Formula & Symmetry & Case & Functional & Remark & Result \\
\hline
amorphous phase of In-Ga-Zn-O with 3:1:1 cation stoichiometry & - & O atom (bonded to 4 In; 3.21 Å from the defect) at an O vacancy (charge +2; the missing O was bonded to 2 In, 1 Ga and 1 Zn; nearest metals Zn at 2.1 Å, In at 2.4 Å, Ga at 2.5 Å, In at 2.7 Å and Zn at 3.3 Å) & r2SCAN & such values missed their lab check; a learned potential made the glass; includes a lasting rearrangement of the glass; the sign means little, as η is near 1 & ¹⁷O quadrupole coupling C_Q (eQV_zz/h) 2.27 MHz; electric field gradient asymmetry parameter 0.94 \\
amorphous H12Si108 (a-Si:H, 10 at.% H) & - & one H2 molecule, lowest-energy site in one cell, centered 2.89 Å from the nearest atom of the pristine glass, shortest contact H–Si 2.66 Å & PBE0-D3(BJ) on r2SCAN+rVV10 geometries & not checked against measurements; a learned potential made the glass & solution energy (relative to the free gas, negative if bound) -0.09 eV \\
amorphous In-Ga-Zn oxide (In:Ga:Zn = 1:3:2) & - & O atom (bonded to 1 In, 2 Ga and 1 Zn; 3.13 Å from the defect) at interstitial H (charge -1; as H on metal; nearest metals Zn at 1.7 Å, Zn at 2.1 Å, Ga at 2.5 Å, In at 3.2 Å and Zn at 3.4 Å) & LAK on r2SCAN geometries & such values missed their lab check; a learned potential made the glass; usually not the lowest form at this charge & ¹⁷O quadrupole coupling C_Q (eQV_zz/h) -2.76 MHz \\
gas-phase reaction Mo(cod)(CO)4 → Mo(cod)(CO)3 + CO & - & cod: 1,5-cyclooctadiene & PBE0-D3(BJ) & this method missed its lab check & enthalpy of bond dissociation at 298 K 161.0 kJ mol⁻¹; entropy change of the reaction at 298 K and 1 bar 164 J/(mol K) \\
reaction RuCp2* → Ru(Cp)* + (Cp)* on Ru/Si-terminated CsCl-type RuSi(110) & - & - & rev-vdW-DF2 & the saddle is mainly another motion than the bond's breaking & TS Ru···C distance (bond cleavage) 2.31 Å; transition-state imaginary-mode wavenumber with immobile slab atoms, sign dropped 122 1/cm; net charge on the adsorbate at the saddle point (Bader partitioning) 0.10 e; E_ZPE(TS) − E_ZPE(IS) -0.13 eV \\
alpha-quartz silicon(IV) oxide & P3221, no. 154 & complex of Cu at an interstitial site and Si-site C, charge +2, spin 1/2, about C1 symmetry, nucleus: Cu with 3 O at 1.80 to 2.14 Å and 1 Si at 2.61 Å, part of the defect and with the most spin & DD-PBE0 on HSE06 geometries & not checked against measurements & ⁶³Cu NQCC (eQV_zz/h) 65.9 MHz \\
bare W(110) & - & surface W atom (bonded to H and 10 W, and to Si of the adsorbate; 0.1 Å above the adsorbate-free surface's top heavy atom) beside reacted SiH(NMe2)3 (split into C6H18N3Si (on W) and H (on W)), coverage 0.88 per nm² & RPBE ΔSCF on r2SCAN+rVV10 geometries & its lab check passed, but had no case like this; other products may be lower & W 4f7/2 BE (vs. EF, one-point calibration to experiment) 31.10 eV; W 4f7/2 binding energy shift relative to the substrate peak -0.30 eV \\
chlorine incorporated in place of oxygen in an amorphous In-Zn-O network (In-to-Zn ratio of 1 to 1) & - & O site with Zn–O = 1.97 Å and In–O = 2.17, 2.17, 2.22 Å before defect formation & HSE06 (relaxed in HSE06) & a learned potential made the glass; not checked against measurements; one site in one model & O-vacancy filling reaction energy vs. ½Cl2 (q_empty = +2, q_filled = +1, EF at CBM, favorable below zero) -1.62 eV \\
bare amorphous InGaZnO4 substrate & - & N atom (bonded to 2 C and In, and to In of the surface) of intact adsorbed In(NMe2)3, surface concentration Γ = 0.86 nm⁻² & r2SCAN on r2SCAN+rVV10 geometries & one small patch, and a learned potential made the glass & Bader atomic charge q(N) in the electronic ground state -1.20 e; final-state Bader charge of N, including the core-hole charge -1.18 e; increase in the adsorbate's Bader electron population with the core hole (an overestimate of the charge transfer) 0.28 \\
a vacancy of S beside a vacancy of S across the layer in free-standing monolayer 2H-WS2 & - & - & HSE06 & such sites, shapes and spins missed their lab check & spin magnetic moment per supercell, charge state 0 0.0 Bohr magnetons; spin magnetic moment per supercell, charge state -1 1 Bohr magnetons \\
interstitial O in the subsurface of Si-terminated tetragonal WSi2(112) & - & areal oxygen concentration 1.2 nm⁻², lowest-energy configuration with the atom in the first 2.15 Å below the surface & rev-vdW-DF2 & a host atom moved far off its site & lowest of the three O normal-mode frequencies in a rigid host 285 1/cm; second lowest of the three O normal-mode frequencies in a rigid host 316 1/cm; highest of three vibrational eigenfrequencies with only the O atom free to move 528 1/cm \\
wurtzite Al0.75Sc0.25N with 25% Ga on the cation sublattice & - & zero external stress, random alloy modelled by one Al24Sc12Ga12N48 SQS & r2SCAN+rVV10 & - & ε11^S (static, ⊥ c) 9.50; ε33^S (static) 12.00 \\
a Si dangling bond (backed by three O) near the interface of nitrided SiO2 on Si(001) & - & 5.9 Å into the amorphous SiO2 from interface 1 & HSE06 & one site in one model; one charge is only metastable; this method missed its lab check & Fermi energy relative to the Si VBM at which charge states 0 and -1 are equally stable 1.85 eV \\
gaseous In(dmamp)3 & - & dmamp: 1-dimethylamino-2-methyl-2-propoxo & PBE0-D3(BJ) & - & total dipole moment 3.10 D; highest occupied molecular orbital eigenvalue, ε_HOMO -6.16 eV; calculated H-L gap 5.86 eV; E_ZPVE 1579.2 kJ mol⁻¹; S° at T = 298 K 797 J/(mol K); harmonic IR peak position of the most intense band 2999 1/cm \\
amorphous In-Ga-Zn oxide (In:Ga:Zn = 3:1:2) & - & Zn atom (bonded to 4 O at 1.89 to 2.16 Å), defect-free, quenched sample 7 & r2SCAN with semicore states & such values missed their lab check; a learned potential made the glass; the sign means little, as η is near 1 & electric quadrupole interaction constant C_Q(⁶⁷Zn) -30.5 MHz \\
indium monoarsenide & - & In-site Ge, q = +1, defect density 1×10²⁰ cm⁻³, without phonon-carrier scattering & r2SCAN + T-matrix and Boltzmann transport & this method missed its lab check on dopants that give free carriers; the host's gap nearly or wholly closes in this functional & lattice thermal conductivity at room temperature with defect scattering from the mass difference only 22.1 W/m-K \\
CN* → C* + N* on Mo(111) & - & - & harmonic transition-state theory on rev-vdW-DF2 & this method missed its lab check on barriers & log10 of the forward rate constant in s⁻¹ at 200 °C 5.0; log10 of the forward rate constant in s⁻¹ at 300 °C 6.4; log10 of the forward rate constant in s⁻¹ at 400 °C 7.4; log10 of the backward rate constant in site⁻¹ s⁻¹ at 300 °C and unit coverages 4.8 \\
the gas-phase dissociative ionization e⁻ + BCpCl2 → BCl2⁺ + Cp + 2 e⁻ & - & - & CCSD(T)//ωB97X-D3(BJ) & not checked against measurements & thermodynamic threshold (T = 0 K) 11.03 eV \\
Si(111), with one H on each top Si atom & - & etch step (*Si)SiBr3 + H2O(g) → *SiH + SiBr3(OH)(g) (H2O breaking the last Si-Si back bond), 1.15 nm² cell & HSE06-D3(BJ)//r2SCAN+rVV10 & its k-points omit Γ, so the gap may be too wide & calculated thin-slab bandgap (before the etch step, surface states included) 1.85 eV; energy of the highest occupied state of the initial slab, referenced to vacuum -5.59 eV; E_LUMO − E_vac of the slab before reaction -3.74 eV; calculated electronic gap of the thin slab model at the TS geometry, counting surface states 1.85 eV; calculated post-step slab gap (thin slab, incl. surface states, free of gaseous products) 1.85 eV; E_HOMO − E_vac of the slab (after the step, any gaseous product desorbed) -5.27 eV \\
Lu4Ni13C4 & Cmmm, no. 65 & r2SCAN cell and atomic positions, with b > a > c & r2SCAN & - & average Fermi velocity 2.37 ×10⁵ m/s \\
gallium mononitride & - & complex of N-site F and Ga-site B, charge 0, C3v symmetry, local vibrational mode: the highest of 5 & PBEsol at r2SCAN's lattice & - & harmonic frequency 905 1/cm \\
β-Ga2O3 & C2/m & vacancy of O next to a vacancy of O, on the O site with 3 Ga neighbours at a mean 1.91 Å and the O site with 3 Ga neighbours at a mean 1.87 Å, net spin 1 μB at charge +3 and 0 μB at charge +2, in a metastable form at charge +3 & HISS & one charge is never the lowest (negative U); the pair isn't bound at some charges; such values missed their lab check & relaxation energy in charge state +3, from the equilibrium geometry of charge state +2 1.43 eV; Huang–Rhys S of the final charge state +3 after a vertical transition at the geometry of charge state +2 62; effective vibrational quantum ħΩ at charge +3 along the generalized coordinate Q between charge states +3 and +2 19 meV; relaxation energy in charge state +2, from the equilibrium geometry of charge state +3 1.78 eV; Huang–Rhys S of the final charge state +2 after a vertical transition at the geometry of charge state +3 60; effective vibrational quantum ħΩ at charge +2 along the generalized coordinate Q between charge states +3 and +2 26 meV \\
Rh3Se8 & R-3, no. 148 & r2SCAN lattice parameters and atomic positions & HSE06 & - & average Fermi velocity 4.91 ×10⁵ m/s \\
c-[C(C(CH2)(CH3))CHCHC(CH3)(O)CHCH]* + O* → c-[C(C(CH)(CH3))CHCHC(CH3)(O)CHCH]* + OH* on Ru(10-11) & - & - & rev-vdW-DF2 & not checked against measurements & ΔrE for separately adsorbed species 0.48 eV \\
one added water molecule (whole or as two hydroxyls) in amorphous In-Ga-Zn oxide (In:Ga:Zn = 2:1:1) & - & at a site beside a void where it rests at charge 0 as two hydroxyls, with O bonded to Zn at 2.07 Å, In at 2.16 Å, In at 2.55 Å, and O bonded to Zn at 1.99 Å, In at 2.10 Å & r2SCAN & a learned potential made the glass; not checked against measurements, and a related check on crystals missed; one site in one model; includes a lasting rearrangement of the glass & total energy of the two-hydroxyl configuration minus that of the molecular configuration -0.66 eV \\
second transition state in the aqueous cleavage of the Si-O bond of Si(OSiH3)(OH)2-OSiH3 (a cluster model of SiO2) by water (helped by ethylenediamine) & - & 3 further explicit waters, etchant at 1 mol/L, associative path; at this point: Si-O breaks & ωB97M-V/SMD//B3LYP-D4 & - & Si-O WBO (bond to leaving group) 0.22; IAO net charge q(Si) of the central atom 1.87 e; intrinsic atomic orbital (IAO) charge of the departing oxygen -1.02 e \\
amorphous Ga-Zn oxide (Ga:Zn = 1:1) & - & O atom (bonded to 1 Ga and 3 Zn; 3.61 Å from the defect) at interstitial H (charge -1; as a hydroxyl; nearest metals Ga at 2.2 Å, Ga at 2.4 Å, Zn at 2.4 Å, Zn at 2.6 Å and Zn at 2.7 Å) & LAK on r2SCAN geometries & such values missed their lab check; a learned potential made the glass; metals trap two of the electrons, and in HSE06 such forms are almost never as stable as charge +1; includes a lasting rearrangement of the glass & ¹⁷O quadrupole coupling C_Q (eQV_zz/h) -2.48 MHz \\
hydroxylated (-111) surface of monoclinic ZrO2 with 4.5 bridging OH groups per nm² & - & surface Zr atom (bonded to 6 O, and to Cl of the adsorbate; 1.2 Å below the adsorbate-free surface's top heavy atom) beside reacted SiH2Cl2 (split into SiH2 (on O) and 2 × Cl (on Zr)), surface concentration Γ = 0.75 nm⁻² & r2SCAN ΔSCF on r2SCAN+rVV10 geometries & its lab check passed, but had no case like this; other products may be lower; less sure for a transition metal in a compound & Zr 3d5/2 binding energy shift relative to the substrate peak 0.19 eV; Zr 3d5/2 XPS shift due to initial-state effects, measured from the substrate's own peak 0.13 eV; Zr 3d5/2 core-level shift from the substrate line (final-state part only) 0.06 eV \\
perovskite CaTiO3 with 6 La for Ca and 6 Al for Ti in 8 formula units & - & one quasi-random cell, stress-free, space group Amm2, pseudocubic axes a ≤ b ≤ c & PBEsol on r2SCAN+rVV10 geometries & this method missed its lab check & clamped-ion permittivity ε∞,a 5.03; ε∞ (E ∥ b) 4.99; high-frequency dielectric constant along c 4.99 \\
Cl⁺ fragment ion production via e⁻ + GeCl3(NSi2H6) → GeCl2(NSi2H6) + Cl⁺ + 2e⁻ in the gas phase & - & - & B2GP-PLYP-D3(BJ)//ωB97X-D3(BJ) & not checked against measurements & thermodynamic threshold (T = 0 K) 16.77 eV \\
gaseous SnH(vinyl)⁺ & - & doublet, rearranged, cation of: hydrido(vinyl)tin & ωB97X-D3(BJ) & - & Hirshfeld charge of the tin atom 0.73 e; Hirshfeld spin density on Sn 0.71 \\
H-substituted InGaZnO4 (R3m, 6.25% of the O sublattice, 3.1×10²¹ cm⁻³) & - & crystal with Ga and Zn in separate layers, periodic array of neutral dopants, site beside 1 Ga and 3 Zn, at the undoped r2SCAN lattice, no spin-orbit coupling & r2SCAN & not checked against measurements & no. of mobile electrons per dopant atom 1 \\